crystal	space group	case	method	remark	ΔHf [eV/atom]	lab value
magnesium dititanate	Cmc2_1, orthorhombic	-	r2SCAN+rVV10	doubtful: it includes the strain energy of another functional's geometry	-3.3	MgTi2O5 (Cmcm): formation enthalpy = -2509.3 kJ/mol, or -3.251 eV/atom (298 K, solution calorimetry)
Mn2TiVO6	P-1, triclinic	-	PBE+U	-	-2.6	-
TaMoSe4	-	sheet	PET-OMAD-S (machine-learned potential)	-	-0.8	-
Cu2AgF3	P-3m1	-	GGA-PBEsol	-	-0.8	-
Al3As2Sb	P3m1, trigonal	-	r²SCAN	-	-0.5	-
ordered Ga0.875In0.125P	P3m1, trigonal	-	r²SCAN	-	-0.5	-
ordered AlIn0.5Ga0.5O3	R3, rhombohedral	-	SevenNet-0+D3(BJ) (machine-learned potential)	-	-2.4	-
LaGe2SbTe5	P3m1, trigonal	-	PET-MAD-S 1.6 (machine-learned potential)	doubtful: it includes the strain energy of another functional's geometry	-0.5	-
6H-silicon carbide	-	started as P63mc (form 2)	PET-OMat-S (machine-learned potential)	-	-0.3	formation enthalpy = -65.2 kJ/mol (6H, 298 K)
PdNi6Cu2Sn3	P-3m1, trigonal	-	optB86b-vdW	doubtful: it includes the strain energy of another functional's geometry	-0.2	-
AuBiS2	P3m1, trigonal	-	revPBE+D3(BJ)	-	0.0	-
ordered Sn0.75Si0.25	P3m1, trigonal	-	GGA-PBE	-	0.1	-
ScInAl2O6	R3, rhombohedral	-	GGA-PBE	doubtful: it includes the strain energy of another functional's geometry	-2.7	-
fluorite-type tin dioxide	-	-	rSCAN	-	-1.6	SnO2 (tetragonal, P42/mnm): formation enthalpy = -577.6 kJ/mol (298.15 K)
CsCl-type PdLi	Pm-3m	-	MACE-MPA-0 (machine-learned potential)	-	-0.4	-
NaFeAs2O7	C2, monoclinic	-	PBE+U	-	-1.8	-
YLuSi2O7	C2	-	GGA-PBEsol	-	-3.3	-
cubic double perovskite Rb2AgSbBr6	-	-	GGA-PBEsol	-	-1.2	-
Pt2LiAg3H4	C2, monoclinic	-	PET-OMat-S (machine-learned potential)	-	-0.1	-
HfTiSi2	Cmmm	-	LDA	-	-0.6	-
FePd3Cu3Al	P-4m2	-	optB86b-vdW	doubtful: it includes the strain energy of another functional's geometry	-0.2	-
Hf6GaPb	Pm-3, cubic	-	MACE-MPA-0 (machine-learned potential)	-	-0.1	-
Nb2CN	Imma, orthorhombic	-	SevenNet-0 (machine-learned potential)	-	-0.8	-
TaSiC2	P3m1, trigonal	-	MACE-MPA-0 (machine-learned potential)	-	-0.1	-
TiTaCr2C2	P4mm, tetragonal	-	GGA-PBEsol	-	-0.5	-
K2Ag2SeTe	P4mm	-	PET-MAD-S 1.6 (machine-learned potential)	-	-0.8	-
Cr4C3N	Pm-3m, cubic	-	SevenNet-0 (machine-learned potential)	not the ground state	-0.1	-
Cd5Ga3	Pmmm, orthorhombic	-	GGA-PBE	-	0.0	-
Cd4S2SeTe	P3m1	-	PBE+D3	doubtful: it includes the strain energy of another functional's geometry	-0.6	-
Sn3SSeTe	P3m1	-	GGA-PBEsol	-	-0.4	-
RbSrVO3	Cmce, orthorhombic	-	PBE+U	-	-2.5	-
KScTi2O6	Amm2, orthorhombic	-	SevenNet-0 (machine-learned potential)	-	-2.9	-